Computed values

* the gas-phase dissociative electron attachment e⁻ + Ru(dmbd) → Ru⁻ + dmbd, dmbd: 2,3-dimethylbutadiene: B2GP-PLYP-D3(BJ)//ωB97X-D3(BJ) (remark: not checked against measurements; an atom's spin-orbit lowering may be too small) reaction threshold energy from thermochemistry at 0 K 1.83 eV
* formation of the WF₄⁺/S⁻ ion pair in electron collisions with free WSF₄ molecules: CCSD(T)//ωB97X-D3(BJ) (remark: not checked against measurements) reaction threshold energy from thermochemistry at 0 K 11.93 eV
* polar orthorhombic (Pca21) HfO2 with Ca on 3.12% of the cation sites and compensating vacancies on 1.56% of the O sites, (111) film at 0% biaxial strain, one quasi-random Hf31CaO63 cell, uniform polarization reversal with oxygen crossing the cation planes, through Pbcm: DFT-r2SCAN (remark: the same calculation in r2SCAN+rVV10 missed its lab check; real films switch at far lower fields) Ec (intrinsic, max. path slope, forward) 20.0 MV/cm, intrinsic coercive field from max. dE/dP along the path, backward switching 19.2 MV/cm
* orthorhombic HfO₂ (space group #29), Ti substitutional on Hf paired with interstitial O (Ti_Hf–Oᵢ), lowest-energy configuration for each charge state: DFT-r2SCAN (remark: not checked against measurements) ε(0/+2) − Ev 0.22 eV, rate of change with pressure of ET − EV for the (+2/0) level 3 meV/GPa, rate of change with pressure of EC − ET for the (+2/0) level 8 meV/GPa
* gaseous MnBr2⁺, quintet, cation of: manganese dibromide: ωB97X-D3(BJ) ZPE 0.039 eV
* one Mo atom on free-standing monolayer 1H-WSe2 with one W vacancy: HSE06+rVV10 on r²SCAN+rVV10 geometries (remark: not checked against measurements; leaving the opening costs more) out-of-plane migration barrier through the layer, starting at the deepest site 8.40 eV
* [TiOCl(H₂O)₄]+ in water, distorted octahedral structure, 2S + 1 = 1: B3LYP-D4/C-PCM with no outer waters O-H bond distance (most positive H) 0.972 Å, E_ZPE 269.9 kJ/mol, number of atoms coordinated to Ti 6
* wurtzite Al₀.₈₃Sc₀.₁₇N containing 16.7 at.% lanthanum relative to total cations, fully relaxed, single Al₃₂Sc₈La₈N₄₈ SQS: DFT-r2SCAN (remark: not checked against measurements) a lattice parameter 3.333 Å, unit-cell edge c 5.210 Å
* bare amorphous InGaZnO₄ substrate, surface O atom (bonded to Ga, and to Si of the adsorbate; 0.4 Å above the adsorbate-free surface's top heavy atom) beside reacted trisilylamine (split into H8NSi3 (on O and Zn) and H (on Ga)), adsorbed at an areal density of 0.86/nm²: PBEsol ΔSCF on r²SCAN+rVV10 geometries (remark: its lab check passed, but had no case like this; one small patch, and a learned potential made the glass; other products may be lower) O 1s binding energy (referenced to the vacuum level of the adsorbate-free surface, calibrated to one measured line) 537.19 eV, ΔBE(O 1s) vs. the substrate peak 1.11 eV
* isolated C⁰–Hf⁰ atom pair, spin treatment: unrestricted, state: lowest found: scalar-relativistic r²SCAN N↑ − N↓ at 0.2 Å separation 2, N↑ − N↓ at 0.4 Å separation 2, N↑ − N↓ at 0.45 Å separation 2, N↑ − N↓ at 0.5 Å separation 2, N↑ − N↓ at 0.7 Å separation 2, N↑ − N↓ at 0.8 Å separation 2
* detachment of one carbon atom from a C4* star to form CCC* and C* on NiSi₂(111) with Si termination, star-C4: three bare carbon atoms around a fourth: r²SCAN+rVV10//rev-vdW-DF2 (remark: the same calculation in rev-vdW-DF2 missed its lab check; the surface itself rearranges; the barrier may be far too high, as the path may not begin at the reactant's lowest pose) forward barrier Ea,fwd, referenced to the adsorbed reactant 0.68 eV
* bare Ir(111), reaction Et* + H* → C2H6 (ligand's removal by adsorbed hydrogen; following C2H6 → Et* + H*), 1.02 nm² cell: r²SCAN+rVV10 zero-point energy correction to the activation energy -0.03 eV, ZPE correction to the reaction energy, with separated products as the final state 0.09 eV